DFT results

formula; system; theory; remark; enthalpy minus the summed enthalpies of the isolated reactants, all at 298 K [kJ mol⁻¹]
RhCl(CO)2···SiHCl reactant complex on the gas-phase insertion pathway to Rh(SiHCl2)(CO)2; 2S+1 = 1; ωB97M-V//ωB97X-D3(BJ); not checked against measurements; -204.7
an intermediate of the gas-phase oxidative addition CoCl2 + N2H4 → Co(NH2)2Cl2; quartet, with both the old and the new bonds; r²SCAN-D4//ωB97X-D3(BJ); not checked against measurements; -119.4
the reactant complex of the gas-phase protolysis RuF5 + HCOOH → Ru(HCOO)F4 + HF; quartet; r²SCAN-D4//ωB97X-D3(BJ); not checked against measurements; -175.1
reactant complex of the gas-phase oxidative addition Rh(C2H4)(acac) + N2H4 → Rh(C2H4)(acac)(NH2)2; "singlet; acac: acetylacetonate"; PBE0-D3(BJ)//ωB97X-D3(BJ); not checked against measurements; -157.3